First-principles data

When a sheet of SnBiSe (space group P3m1) (1 layer) is calculated with DFT (LDA) (remark: doubtful: it includes the strain energy of another functional's geometry), the E_form is -0.09 eV/atom.
When In2MgS2Te2 (space group C2) is calculated with DFT-PBEsol, the E_form is -0.60 eV/atom.
We ran PET-OMat-S (machine-learned potential) on ordered Cs0.5Rb0.5Ag3Se2 (space group Cm) and found that its E_form is -0.43 eV/atom.
When SnIn2Au4Sb (space group Pmm2) is calculated with BLYP, the E_form is -0.16 eV/atom.
When a two-dimensional structure of GeBi2Se4 (space group R-3m) (1 monolayer) is calculated with DFT (LDA), the E_form is -0.29 eV/atom.
When a two-dimensional structure of YClBr2 (space group C2/m) (1 monolayer) is calculated with DFT (LDA) (remark: doubtful: it includes the strain energy of another functional's geometry), the E_form is -2.30 eV/atom.
When W2Pd12InGa (space group I4/mmm) is calculated with DFT-PBEsol, the E_form is -0.28 eV/atom.
As measured, Al2O3 (α, R-3c) has a formation enthalpy of -3.46 eV/atom (298 K). When theta-alumina (space group C2/m) is calculated with DFT (LDA), the E_form is -3.35 eV/atom.